Calculated properties

Q: What does r2SCAN give for TiVC2 in No. 166 (biaxially strained by +2% in the (11-20) plane)?
A: The lattice constant c is 14.99 Å, the crystal density is 5.212 g/cm^3, the average nearest-neighbor distance is 2.115 Å, the shortest Ti–neighbor distance in the first coordination shell is 2.158 Å, the longest center-to-vertex distance in the Ti coordination polyhedron is 2.186 Å and the out-of-plane strain ε⊥ for the (11-20) orientation is -0.973 %.

Q: What does MEAM (force field) give for MnCo in P-6m2 (-1.5% uniaxial strain along [0001])?
A: The strain-induced change in total energy is 1.522 meV per atom and the uniaxial normal stress (compression negative) is -2.825 GPa.